[r²SCAN] ThB2O5 in C2/c: average volume of thorium atoms by Bader partitioning = 17.5 Å^3, average volume of boron atoms by Bader partitioning = 1.5 Å^3, average volume of oxygen atoms by Bader partitioning = 16.2 Å^3
[r²SCAN] HfMoAs4 in Cm: density of electronic states at ε_F = 0.021 per eV per atom
[r²SCAN] Fe2Mn5Cr in I4/mmm: optical dielectric constant (real part, 633 nm) = -0.94, absorptive part ε_2 of the complex permittivity for 633 nm light = 32
[r²SCAN] AlGaO3 in Pna21: elastic constant C44 = 95.4 GPa, elastic constant C55 = 78.9 GPa, elastic constant C66 = 118 GPa
[r2SCAN+rVV10] KTlPb2Cl6 in R3: hole eff. mass (ab plane) = 0.69 m₀, hole effective mass along the c axis = 0.94 m₀
[r²SCAN] SrLaPt2P2 in P-3m1: atomic volume = 22 Å3/atom
[r²SCAN] Ga5Pd6Mg in Cmmm: interband ε_2 at 3 eV = 7.5, interband ε_2 at 5 eV = 7.5
[r²SCAN] CrNi2Rh5 in I4/mmm: interband ε_2 at 3 eV = 18, interband ε_2 at 5 eV = 4.7